Simulation summary

Q: What does HSE give for Cd2Fe2O7 (Fd-3m)?
A: The calculated least direct gap is 0.87 eV.

Q: What does HSE give for AgAlMo2O8 (C2/c)?
A: The calculated least direct gap is 4.38 eV and the calculated band gap with spin-orbit coupling is 4.31 eV.

Task: estimate the HSE result for NpPuN3 (C2/m).
Answer: calculated least direct gap 0.21 eV

Q: What does HSE give for C19H14F3OP (P-1)?
A: The calculated least direct gap is 5.00 eV and the calculated band gap with spin-orbit coupling is 4.95 eV.